{"compound": "HoAs(100)/BaB2O4(11-20)", "method": "r2SCAN+rVV10", "remark": "this method failed a lab check: work of separation", "work of separation [J/m²]": 0.771}
{"compound": "Fd-3m LuIr2(111) on P63/mmc WSe2(0001)", "method": "r2SCAN+rVV10", "remark": "this method failed a lab check: work of separation", "work of separation [J/m²]": 1.06}